Simulation summary

| Crystal | Space group | Case | Theory | Remark | Result |
|---|---|---|---|---|---|
| β-Si3N4 | - | vanadium replacing silicon, charge 0, spin 1/2, about Cs symmetry, nucleus: N with 2 Si at 1.72 Å and 1 V at 1.87 Å, 1.87 Å from the atom with the most spin | PBEsol on HSE06 geometries | - | isotropic part of the nitrogen-14 hyperfine tensor -3.88 MHz; axial part b of the ¹⁴N hyperfine interaction (A∥ = a_iso + 2b) 1.78 MHz; e²Qq/h (¹⁴N) -1.41 MHz; spin density integrated over the atom's Voronoi cell 0.031 electrons |
| h-BN | P63/mmc, no. 194 | defect pair of beryllium replacing boron and silicon replacing boron, at the measured lattice, charge -1, spin 1/2, about C1 symmetry, nucleus: N with 1 B at 1.40 Å, 1 Be at 1.57 Å and 1 Si at 1.66 Å, 1.66 Å from the atom with the most spin | r2SCAN on HSE06 geometries | this charge is never the stable one; in a test radical the isotropic part was over 25% off the all-electron value | isotropic part of the nitrogen-14 hyperfine tensor 14.7 MHz; axial part b of the ¹⁴N hyperfine interaction (A∥ = a_iso + 2b) 5.56 MHz |
| wurtzite AlN | P63mc | Ta on Al's site, charge -1, spin 3/2, about Cs symmetry, nucleus: N with 4 Al at 1.85 to 1.91 Å, 3.53 Å from the atom with the most spin | r2SCAN on HSE06 geometries | sensitive to the k-mesh; in a test radical the isotropic part was over 25% off the all-electron value | isotropic part of the nitrogen-14 hyperfine tensor 13.2 MHz; axial part b of the ¹⁴N hyperfine interaction (A∥ = a_iso + 2b) 0.96 MHz |
| wurtzite GaN | P63mc, no. 186 | defect pair of aluminum replacing gallium and fluorine replacing nitrogen, charge +1, spin 1/2, about Cs symmetry, nucleus: N with 4 Ga at 1.94 to 1.95 Å, 1.94 Å from the atom with the most spin, mean of 2 alike | PBEsol on HSE06 geometries | this charge is never the stable one | isotropic part of the nitrogen-14 hyperfine tensor 17.2 MHz; axial part b of the ¹⁴N hyperfine interaction (A∥ = a_iso + 2b) 2.13 MHz; spin density integrated over the atom's Voronoi cell 0.048 electrons |
| orthorhombic Si2N2O | Cmc21, no. 36 | chromium replacing silicon, charge 0, spin 1, about C1 symmetry, nucleus: N with 2 Si at 1.71 to 1.72 Å and 1 Cr at 1.82 Å, 1.82 Å from the atom with the most spin | PBEsol on HSE06 geometries | - | isotropic part of the nitrogen-14 hyperfine tensor -4.75 MHz; axial part b of the ¹⁴N hyperfine interaction (A∥ = a_iso + 2b) -0.50 MHz; e²Qq/h (¹⁴N) -1.19 MHz; spin density integrated over the atom's Voronoi cell 0.017 electrons |